Simulation summary

CaO (space group Fm$\bar{3}$m) (stretched along [111], otherwise unconstrained) was studied in r2SCAN meta-GGA (remark: past the first instability in r2SCAN), where its shortest Ca-O distance (among the unstrained crystal's neighbours, at the highest stress) equals 2.8 Å and its longest Ca-O distance (among the unstrained crystal's neighbours, at the highest stress) equals 2.80 Å.